DFT results

| Formula | Symmetry | System | Functional | ΔE (vs. R3m phase) [meV atom⁻¹] |
|---|---|---|---|---|
| 6H-SiC | P63mc | started as P63mc | Vashishta (force field) | -3.31 |